Computed values

Task: estimate the r2SCAN meta-GGA result for Y6CSe5 [C2/m].
Answer: Y 4d PDOS at E_F (states/eV/Y atom) 0.70, C 2p PDOS at E_F (states/eV/C atom) 0.054 and Se 4p PDOS at E_F (states/eV/Se atom) 0.064

Q: What does r2SCAN meta-GGA give for Ti4CuGe3 [I4/mcm, No. 140]?
A: The n(Ti 3d) per atom summed over filled states is 3.0, the centre of gravity of the occupied Ti 3d states with respect to the Fermi energy is -1.69 eV, the n(Cu 3d) per atom summed over filled states is 9.7, the centre of gravity of the occupied Cu 3d states with respect to the Fermi energy is -3.52 eV, the n(Ge 4s) per atom summed over filled states is 1.4 and the centre of gravity of the occupied Ge 4s states with respect to the Fermi energy is -9.35 eV.